Task: estimate the PBE0-D3(BJ) result for the gas-phase reaction IrCp(CO)(PEt3) → IrCp(CO) + PEt3.
Answer: Ir-P internuclear distance to the outgoing ligand in the undissociated reactant 2.226 Å, Wiberg-Mayer bond order to the leaving group (total) 0.75, compliance-based force constant of the bond that breaks 269 N/m, q_Bader(LG), reactant (LG = leaving group) 0.37 e and unrelaxed electronic dissociation energy 345 kJ/mol